At the VASP (PBEsol with hybrid band edges) level, GaAs:Cd (25% AlAs, [Cd] = 10^16.1 cm⁻³, growth temperature 875 °C, anion share 0.5) shows a log10 p (cm^-3) of 16.09 and a dopant supersaturation of -0.970 eV.
At the VASP (PBEsol with hybrid band edges) level, BAs, doped with 10^18.85 cm⁻³ Be, grown at 900 °C with anion share 0.5 and 10^−1 bar of hydrogen, annealed at 700 °C shows a log10 p (cm^-3) of 18.85 and a dopant supersaturation of -0.175 eV.
According to HSE06 (33% exact exchange in cubic BN) defect energies in mass action, diamond (C), doped with 10^20.27 cm⁻³ B, grown at 1700 °C has a log10 p (cm^-3) of 19.44, a log10 of the solubility limit in cm⁻³ of 19.82 and a dopant supersaturation of 0.379 eV.
At the DFT code (r²SCAN) level, a solid solution of 45 mol% InP in GaP, Be-doped at a level of 10^18.27 cm⁻³, grown under hydrogen (10^−1 bar, 1000 °C, anion share 0.55) and thermally annealed at 475 °C shows a log10 p (cm^-3) of 18.17, a log10(compensating charge concentration [cm^-3]) of 12.82 and a dopant supersaturation of -0.611 eV.